Calculations on gaseous WMe6⁻ (doublet, anion of: hexamethyltungsten) with ωB97X-D3(BJ) yield a Hirshfeld charge q(W) of 0.49 e, a Hirshfeld partial charge on each Me ligand of -0.25 e, a Hirshfeld spin population ρ$_{spin}$(W) of 0.85 and a Hirshfeld fragment spin population per methyl ligand of 0.03.